Calculated properties

alpha-Sr2VO4 [I4/mmm], (001) surface, 18.9 Å film; AM05 (remark: doubtful: it includes the strain energy of another functional's geometry); E$_{surf}$ 0.68 J/m²
Pd$_{2}$Au$_{3}$ [C2/m, monoclinic], (100) face, 4.0 Å thick; PET-OMat-S (machine-learned potential); E$_{surf}$ 1.14 J/m²
ordered InSe$_{0.5}$S$_{0.5}$ [Pmn2$_{1}$, orthorhombic], (100) face, 6.1 Å thick; BLYP+D3 (remark: doubtful: it includes the strain energy of another functional's geometry); E$_{surf}$ 0.75 J/m²
RuNiGe$_{2}$ [P2$_{1}$, monoclinic], (100) face, 9.5 Å thick; DFT (PBEsol) (remark: doubtful: it includes the strain energy of another functional's geometry); E$_{surf}$ 1.74 J/m²
Hf$_{5}$NbN$_{6}$ [C2/m, monoclinic], (100) face, 9.5 Å thick; SevenNet-0 (machine-learned potential); E$_{surf}$ 2.20 J/m²
NiCu [P4/nmm, tetragonal], (110) face, 5.3 Å thick; DFT (PBEsol); E$_{surf}$ 2.27 J/m²
ordered CdS$_{0.25}$Se$_{0.75}$ [Cm, monoclinic], (010) face, 4.3 Å thick; revPBE+D3(BJ) (remark: doubtful: it includes the strain energy of another functional's geometry); E$_{surf}$ 0.56 J/m²
ordered Zn$_{0.5}$Cd$_{0.5}$O [P4/mmm, tetragonal], (110) face, 6.9 Å thick; r2SCAN meta-GGA; E$_{surf}$ 0.61 J/m²
platinum digermanide (PtGe$_{2}$) [Pnnm, orthorhombic], (100) face, 11.5 Å thick; DFT (PBE) (remark: doubtful: it includes the strain energy of another functional's geometry); E$_{surf}$ 1.48 J/m²
CoNiSi$_{4}$ [R$\bar{3}$m, rhombohedral], (11$\bar{2}$0) face, 5.7 Å thick; rev-vdW-DF2 (remark: doubtful: it includes the strain energy of another functional's geometry); E$_{surf}$ 1.80 J/m²
BaAl4 [I4/mmm], (100) surface, 6.8 Å film; PBEsol+D3(BJ) (remark: doubtful: it includes the strain energy of another functional's geometry); E$_{surf}$ 1.23 J/m²
Ba2Li2CS [P-6m2], (11-20) surface, 8.3 Å film; r2SCAN meta-GGA; E$_{surf}$ 0.46 J/m²
PbSiGe2 [Pmn21], (100) surface, 8.4 Å film; r2SCAN meta-GGA (remark: doubtful: it includes the strain energy of another functional's geometry); E$_{surf}$ 0.81 J/m²
Al$_{3}$PAsSb [Cm, monoclinic], (010) face, 8.2 Å thick; revPBE (remark: doubtful: it includes the strain energy of another functional's geometry); E$_{surf}$ 0.59 J/m²
TiNbRu2 [P4/mmm], (110) surface, 8.7 Å film; MACE-MPA-0 (machine-learned potential); E$_{surf}$ 2.22 J/m²
γ-CuTi-type TiAg, (110) face, 4.1 Å thick; r2SCAN meta-GGA (remark: doubtful: it includes the strain energy of another functional's geometry); E$_{surf}$ 1.69 J/m²
tin dioxide (SnO$_{2}$) [P3$_{2}$21, trigonal], (0001) face, 8.3 Å thick; MACE-MPA-0 (machine-learned potential); E$_{surf}$ 0.30 J/m²
Sc$_{2}$GeHfO$_{7}$ [Cm, monoclinic], (010) face, 8.8 Å thick; BLYP (remark: doubtful: it includes the strain energy of another functional's geometry); E$_{surf}$ 0.98 J/m²
hcp titanium, (11$\bar{2}$0) face, 8.8 Å thick; PET-OMat-S (machine-learned potential); E$_{surf}$ 1.82 J/m² [measured: Ti (P63/mmc): mean surface energy = 1.7 J/m²]
Ni$_{3}$Fe [I4/mmm, tetragonal], (100) face, 3.5 Å thick; DFT (PBEsol); E$_{surf}$ 2.69 J/m²
ordered Sn$_{0.25}$Si$_{0.75}$C [P3m1, trigonal], (11$\bar{2}$0) face, 6.4 Å thick; DFT (PBE) (remark: doubtful: it includes the strain energy of another functional's geometry); E$_{surf}$ 2.06 J/m²
gamma-TiCu, (001) face, 17.5 Å thick; DFT-LDA (remark: doubtful: it includes the strain energy of another functional's geometry); E$_{surf}$ 3.14 J/m²
TaMnGe$_{4}$ [C2/m, monoclinic], (100) face, 8.2 Å thick; DFT (PBEsol); E$_{surf}$ 1.22 J/m²
ordered W$_{0.4}$Mo$_{0.6}$ [C2/m, monoclinic], (100) face, 6.5 Å thick; WC (remark: doubtful: it includes the strain energy of another functional's geometry); E$_{surf}$ 3.45 J/m²